Relaxed structures from a DFT study of these cases:
- bulk polar (Pca21) Hf0.5Zr0.5O2; ordered alloy, stress-free
- bulk bcc Mo; stress-free
- a shorted capacitor of polar (Pca21) Hf0.5Zr0.5O2 (001) between Mo(110) electrodes; 8 cation planes thick, ordered alloy, bcc Mo strained to fit the film, abrupt single-domain model

They can include metastable forms, forms that only their symmetry keeps from distorting, and reference structures, such as a clean host or a free molecule. Many lattices were held, and may come from another functional. Learned potentials proposed many of the starting structures, and made any amorphous part.

A periodic stack of film and electrode (24 Hf, 44 Mo, 96 O, 11 Ru and 24 Zr atoms), relaxed in r2SCAN+rVV10 with its third lattice vector free:
199
Lattice="5.2453 0 0 0.0046 15.1053 0 -0.1234 -3.658 31.3052" pbc="T T T"
Zr 2.587 2.55 0.017
Hf 5.14 5.003 0.075
O 0.796 1.606 0.561
O 3.417 5.979 0.635
O 3.415 11.031 0.645
O 0.786 11.646 0.713
O 3.472 0.966 0.755
O 0.837 6.615 0.801
O 1.449 3.97 1.109
O 4.084 3.599 1.21
O 4.047 8.587 1.152
O 1.406 9.085 1.171
O 4.044 13.622 1.18
O 1.4 14.124 1.183
Zr 2.835 -0.089 2.527
Hf 0.207 2.586 2.464
Zr 2.808 4.999 2.49
Hf 0.209 7.686 2.509
Zr 2.823 10.041 2.48
Hf 0.208 12.69 2.488
O 1.974 1.652 3.113
O 4.612 0.91 3.189
O 4.586 5.965 3.152
O 1.964 6.701 3.189
O 4.602 10.995 3.172
O 1.977 11.744 3.161
O 3.886 3.597 3.708
O 1.235 3.993 3.678
O 3.895 8.643 3.717
O 1.262 9.058 3.73
O 3.917 13.649 3.741
O 1.265 14.071 3.739
Hf 5.115 -0.087 5.035
Zr 2.494 2.613 5.007
Hf 5.109 4.959 4.997
Zr 2.49 7.663 5.036
Hf 5.109 9.997 5.023
Zr 2.49 12.685 5.046
O 3.334 0.876 5.642
O 3.344 5.92 5.64
O 0.712 1.641 5.66
O 0.707 6.68 5.672
O 3.342 10.954 5.662
O 0.711 11.714 5.687
O 4.057 3.578 6.24
O 1.413 4.002 6.227
O 4.057 8.618 6.265
O 1.407 9.044 6.269
O 4.056 13.646 6.279
O 1.411 14.072 6.276
Hf 0.206 2.628 7.522
Zr 2.828 4.973 7.531
Hf 0.211 7.67 7.544
Zr 2.834 -0.071 7.561
Zr 2.834 10.005 7.562
Hf 0.214 12.699 7.559
O 1.987 1.677 8.141
O 4.618 0.898 8.179
O 4.614 5.939 8.17
O 1.988 6.717 8.154
O 4.618 10.973 8.199
O 1.992 11.748 8.173
O 1.274 -1.026 8.806
O 3.91 3.583 8.763
O 1.264 4.008 8.761
O 3.918 8.617 8.798
O 1.272 9.047 8.803
O 3.923 13.648 8.808
Zr 2.49 2.611 10.046
Hf 5.11 4.961 10.035
Hf 5.108 -0.094 10.075
Zr 2.483 7.665 10.078
Hf 5.11 9.992 10.078
Zr 2.493 12.687 10.095
O 3.318 5.9 10.639
O 3.32 0.857 10.659
O 0.69 1.659 10.659
O 0.69 6.701 10.679
O 3.326 10.93 10.677
O 0.697 11.735 10.697
O 1.397 -1.023 11.337
O 4.045 3.577 11.282
O 1.398 4.004 11.28
O 4.039 8.609 11.331
O 1.4 9.054 11.339
O 4.051 13.635 11.345
Hf 0.201 2.611 12.533
Zr 2.822 4.97 12.544
Zr 2.846 -0.076 12.601
Hf 0.216 7.68 12.577
Zr 2.851 10.016 12.622
Hf 0.237 12.683 12.604
O 4.661 0.842 13.143
O 2.019 1.714 13.096
O 4.633 5.909 13.133
O 2.018 6.752 13.113
O 2.061 11.809 13.121
O 4.685 10.906 13.16
O 3.912 3.555 13.792
O 1.259 4.014 13.8
O 3.958 -1.488 13.884
O 1.314 -1.012 13.884
O 3.958 8.586 13.872
O 1.297 9.054 13.887
Zr 2.441 2.632 15.025
Hf 5.047 4.953 15.023
Hf 5.099 -0.103 15.095
Zr 2.487 7.609 15.066
Hf 5.108 9.971 15.122
Zr 2.513 12.704 15.129
O 3.253 0.815 15.479
O 0.637 1.707 15.508
O 3.202 5.786 15.514
O 3.248 10.832 15.453
O 0.645 11.82 15.478
O 0.613 6.74 15.552
O 3.991 3.509 16.325
O 1.247 4.068 16.342
O 1.358 -0.958 16.442
O 3.943 8.529 16.419
O 4.001 -1.459 16.469
O 1.373 8.997 16.474
Zr 2.827 0.13 17.508
Hf 0.199 2.562 17.455
Hf 0.181 7.54 17.482
Zr 2.865 10.076 17.498
Hf 0.285 12.612 17.47
Zr 2.789 4.726 17.58
O 4.828 10.736 17.613
O 2.173 2.097 17.723
O 2.22 11.967 17.693
O 4.759 0.725 17.759
O 4.368 5.909 17.85
O 1.718 6.36 18.053
Ru 5.087 10.65 19.776
Ru 4.709 0.857 19.919
Ru 1.902 2.407 19.901
Ru 4.437 3.599 19.928
Ru 3.969 6.244 19.911
Ru 3.218 8.843 19.909
Ru 2.45 11.918 19.886
Ru 5.034 -1.771 20.012
Ru 2.062 -0.447 20
Ru 1.352 5.422 19.977
Ru 0.691 8.108 20.146
Mo 1.801 10.304 21.819
Mo 3.467 2.095 21.933
Mo 2.441 7.428 21.937
Mo 4.211 11.705 21.885
Mo 1.419 -2.042 21.981
Mo 3.817 -0.608 21.983
Mo 0.998 0.821 21.965
Mo 0.612 3.491 21.964
Mo 2.933 4.775 21.966
Mo 0.004 6.206 22.017
Mo 4.672 9.016 21.999
Mo 2.828 -2.737 24.126
Mo -0.011 -1.347 24.132
Mo 2.403 0.034 24.137
Mo 0.945 8.253 24.123
Mo 3.28 9.642 24.108
Mo 0.456 11.016 24.095
Mo 4.817 1.41 24.16
Mo 1.961 2.766 24.187
Mo 4.335 4.123 24.18
Mo 1.472 5.49 24.167
Mo 3.83 6.872 24.162
Mo 1.418 -2.025 26.326
Mo 0.942 0.655 26.329
Mo 2.37 7.556 26.296
Mo 4.791 8.942 26.287
Mo 1.91 10.305 26.276
Mo 4.273 11.692 26.303
Mo 3.804 -0.723 26.353
Mo 3.328 2.044 26.367
Mo 0.498 3.485 26.395
Mo 2.87 4.829 26.377
Mo -0.01 6.191 26.376
Mo 3.309 9.521 28.333
Mo 0.552 11.057 28.34
Mo 4.818 1.361 28.423
Mo 2.002 2.693 28.386
Mo 3.787 6.971 28.435
Mo 2.341 -0.128 28.536
Mo 0.863 8.238 28.534
Mo 2.886 -2.842 28.556
Mo 5.109 -1.536 28.594
Mo 4.273 4.022 28.606
Mo 1.452 5.681 28.553
O 1.226 1.32 29.795
O 4.043 0.058 29.923
O 3.29 5.528 29.917
O 0.621 9.828 30.037
O 0.554 4.69 30.119
O 3.203 10.667 30.073
Hf 4.956 11.334 31.245
Zr 2.34 4.001 31.273
Hf 4.967 6.345 31.282
Zr 2.323 9.062 31.268

A periodic stack of film and electrode (24 Hf, 44 Mo, 96 O, 11 Ru and 24 Zr atoms), relaxed in r2SCAN+rVV10 with its third lattice vector free:
199
Lattice="5.2453 0 0 0.0046 15.1053 0 -2.0192 -5.6035 31.6097" pbc="T T T"
Hf 5.053 9.875 0.005
O 0.745 1.548 0.523
O 3.417 5.906 0.602
O 3.302 10.952 0.646
O 3.392 0.945 0.69
O 0.694 11.559 0.741
O 0.797 6.537 0.76
O 4.043 3.549 1.188
O 1.399 3.879 1.213
O 4.017 8.544 1.231
O 3.961 13.572 1.17
O 1.314 14.047 1.155
O 1.37 8.972 1.302
Zr 2.761 -0.119 2.44
Hf 0.16 2.524 2.422
Zr 2.792 4.955 2.436
Hf 0.178 7.604 2.513
Zr 2.765 9.995 2.494
Hf 0.121 12.646 2.461
O 4.531 0.869 3.184
O 1.893 1.57 3.151
O 4.538 5.919 3.204
O 1.922 6.621 3.22
O 4.527 10.973 3.232
O 1.885 11.671 3.201
O 3.824 3.551 3.701
O 1.174 3.917 3.71
O 3.822 13.625 3.721
O 1.182 14.008 3.719
O 3.839 8.598 3.754
O 1.198 8.977 3.788
Hf -0.194 -0.124 4.991
Zr 2.434 2.57 4.976
Hf -0.181 4.896 4.985
Zr 2.447 7.606 5.033
Hf -0.188 9.945 5.024
Zr 2.434 12.643 5.008
O 3.293 0.853 5.679
O 0.669 1.566 5.708
O 3.313 5.89 5.707
O 0.674 6.595 5.736
O 3.301 10.935 5.729
O 0.681 11.63 5.757
O 1.365 -1.098 6.265
O 4.013 3.537 6.252
O 1.373 3.934 6.252
O 4.017 8.584 6.295
O 1.37 8.969 6.301
O 4.017 13.614 6.265
Zr 2.768 -0.103 7.526
Hf 0.15 2.578 7.516
Zr 2.771 4.92 7.525
Hf 0.154 7.605 7.543
Hf 0.149 12.655 7.537
Zr 2.767 9.959 7.553
O 4.544 0.876 8.224
O 1.912 1.611 8.206
O 1.915 6.637 8.233
O 4.532 5.919 8.255
O 4.525 10.972 8.294
O 1.895 11.656 8.274
O 3.831 -1.481 8.796
O 1.193 -1.09 8.802
O 3.838 3.55 8.79
O 1.19 3.953 8.792
O 3.835 8.594 8.825
O 1.194 8.978 8.825
Hf -0.192 -0.113 10.051
Zr 2.42 2.582 10.056
Hf -0.199 4.913 10.058
Zr 2.432 7.593 10.079
Hf -0.182 9.943 10.069
Zr 2.451 12.647 10.078
O 3.27 0.841 10.698
O 0.647 1.6 10.736
O 3.282 5.881 10.746
O 0.642 6.632 10.76
O 3.341 10.953 10.843
O 0.689 11.615 10.836
O 4.018 -1.49 11.325
O 1.364 -1.096 11.325
O 3.989 3.543 11.328
O 1.347 3.963 11.329
O 4.019 8.595 11.362
O 1.372 8.979 11.366
Zr 2.77 -0.065 12.568
Hf 0.15 2.602 12.581
Zr 2.771 4.911 12.609
Hf 0.152 7.597 12.602
Zr 2.777 9.933 12.612
Hf 0.164 12.655 12.591
O -0.655 0.842 13.186
O 1.94 1.667 13.188
O 1.937 6.684 13.214
O -0.69 5.886 13.25
O 1.913 11.658 13.286
O -0.791 11.061 13.596
O 3.884 -1.46 13.833
O 1.242 -1.104 13.84
O 3.848 3.516 13.868
O 1.196 3.981 13.876
O 3.862 8.595 13.9
O 1.215 8.999 13.923
Zr 2.541 -2.45 15.057
Hf -0.212 -0.077 15.062
Zr 2.368 2.605 15.134
Hf -0.253 4.892 15.134
Zr 2.387 7.512 15.136
Hf -0.178 9.859 15.188
O 3.203 0.809 15.57
O 0.586 1.639 15.635
O 3.168 5.763 15.634
O 0.564 6.649 15.732
O 1.078 11.418 15.834
O 1.337 -1.19 16.265
O 3.983 -1.414 16.438
O 3.893 3.477 16.439
O 3.881 8.558 16.402
O 1.187 3.993 16.454
O 3.859 11.174 16.452
O 1.303 8.892 16.555
Hf 0.188 -2.583 17.364
Zr 2.677 -0.021 17.556
Hf 0.082 2.55 17.628
Zr 2.725 4.719 17.722
Hf 0.038 7.589 17.68
Zr 2.753 9.86 17.709
O 1.987 1.856 17.907
O -0.677 0.726 17.995
O 4.049 6.118 18.105
O 1.409 6.239 18.472
O 1.594 11.366 18.464
O 1.156 -1.169 18.7
Mo 1.989 2.193 20.045
Mo -0.558 0.742 20.095
Mo 0.648 10.238 20.107
Mo 2.993 -3.375 20.196
Mo -0.932 3.475 20.223
Mo 1.399 4.828 20.192
Mo -1.27 6.226 20.218
Mo 1.268 7.599 20.186
Mo 3.648 8.935 20.204
Mo -0.018 -2.034 20.316
Mo 2.387 -0.647 20.347
Mo 1.006 0.062 22.343
Mo 3.401 1.421 22.329
Mo 0.567 2.761 22.31
Mo 2.935 4.16 22.341
Mo 0.116 5.539 22.338
Mo 2.507 6.906 22.334
Mo 2.024 9.664 22.338
Mo -0.828 11.001 22.338
Mo 1.517 -2.746 22.359
Mo -1.351 -1.343 22.375
Mo -0.338 8.266 22.359
Mo 2.968 -3.417 24.536
Mo 0.07 -2.035 24.534
Mo 2.443 -0.645 24.54
Mo -0.433 0.737 24.525
Mo 2.004 2.107 24.511
Mo -0.847 3.47 24.498
Mo 1.547 4.838 24.504
Mo -1.297 6.21 24.525
Mo 1.089 7.593 24.532
Mo 3.466 8.957 24.526
Mo 0.577 10.317 24.529
Mo 2.548 6.896 26.633
Mo 1.547 -2.725 26.687
Mo -1.368 -1.342 26.748
Mo 0.959 0.09 26.656
Mo 0.618 2.824 26.676
Mo 3.021 4.201 26.703
Mo 1.962 9.678 26.726
Mo -0.872 -4.129 26.81
Mo 3.443 1.397 26.779
Mo 0.129 5.529 26.767
Mo -0.334 8.232 26.751
Ru 2.213 -0.67 28.649
Ru -1.029 3.024 28.582
Ru 0.004 -2.584 28.689
Ru 1.219 7.266 28.688
Ru -1.792 9.038 28.683
Ru 2.666 -3.451 28.814
Ru -0.477 0.141 28.836
Ru 1.629 1.897 28.774
Ru 1.668 4.647 28.791
Ru -1.45 6.294 28.808
Ru 0.722 9.911 28.945
O 2.13 -2.022 30.264
O 1.599 3.299 30.321
O -0.479 -1.323 30.359
O -1.441 7.768 30.351
O 1.21 8.522 30.385
O -1.034 3.053 30.549
Zr 0.497 -2.973 31.503
Zr 0.3 7.019 31.527
Hf 2.967 9.331 31.516
Hf 3.156 -0.743 31.602
Zr 0.429 2.045 31.595
